Mn3TeO6 (R-3, No. 148) was studied in r2SCAN+U, where its mh* (ab plane) equals 5.8 m_e and its hole mass parallel to the c-axis equals 6.5 m_e.